DFT results

Formula  Symmetry  System  Method  Remark  Result
ferroelectric TaLiO3  R3c, No. 161  +2.4% biaxial strain in the (0001) plane  PBE  doubtful  hole mass (harmonic mean over directions) 2.344 m_e
TiTaSi2  Pm  at 5 GPa  PBE  -  density of states within about 0.4 eV of the Fermi level 0.527 states/eV per atom